Calculated properties

| crystal | space group | system | functional | remark | ΔE_sub [eV] |
|---|---|---|---|---|---|
| TaMoN | #129 | Na replacing Ta, 1 out of 8 | DFT-PBEsol | - | 2.09 |
| Rb4Cl3Br | #139 | Ba replacing Rb (next to 2 Br and 4 Cl), 1 out of 16 | DFT-PBEsol | - | 0.56 |
| Ba5V5O14 | #164 | C replacing O (2-fold site), 1 out of 14 | DFT-PBEsol | doubtful | 6.13 |
| InAl3PAs3 | #25 | Zn replacing Al (site 3 of 3), 1 out of 12 | DFT-PBEsol | - | 1.18 |